Calculated properties

Task: estimate the PBE+D3(BJ) result for ordered BiTe₀.₅Se₀.₅ (space group P3m1).
Answer: unit-cell parameter a 4.319 Å and c lattice constant 23.05 Å

Task: estimate the DFT (PBEsol) result for an Au atom occupying a Pt lattice site (AuPt) in NiAs-type PtSn (1 in 16).
Answer: unit-cell parameter a 4.142 Å, c lattice constant 5.432 Å, average nearest-neighbor distance at the 8-coordinate dopant site 2.788 Å and lattice volume change on a per-atom basis 0.728 %

Q: What does PBE+D3(BJ) give for Bi5SbSeTe8 (space group Cm)?
A: The unit-cell parameter a is 20.17 Å, the b is 4.330 Å, the c lattice constant is 14.14 Å, the density is 7.723 g/cm3, the average nearest-neighbor distance is 3.060 Å and the conventional unit cell angle β is 127.9 deg.

Q: What does DFT (PBEsol) give for ordered Al₀.₂₅Ga₀.₇₅P (space group P-43m)?
A: The unit-cell parameter a is 5.445 Å.